Calculated properties

Compound, Symmetry, System, Functional, Remark, Electron band mass [m_0]
Ga3AlAs2PSb, Pm, -, PBEsol, doubtful, 0.15
SnSSe, Cm, -, PBE+D3(BJ), -, 0.32
Ge2SnN4, R3m, -, PBEsol, -, 0.15
Sb2Se3, Pnma, "nanosheet, number of layers: 1", PBE+D3(BJ), doubtful, 0.14